First-principles data

## BNbV (P3m1, No. 156), at the lattice parameters of NbVC
DFT (r2SCAN) results
DOS within ~0.2 eV of EF: 0.617 states/eV per atom
mean Fermi speed: 3.890 10⁵ m/s
direction-averaged Drude plasma frequency: 4.715 eV
intraband plasma frequency ωp (E ∥ ab): 5.186 eV
Drude plasma frequency for light polarized along c: 3.593 eV
⟨ρλ⟩ (orientational average): 9.446 10⁻¹⁶ Ω m²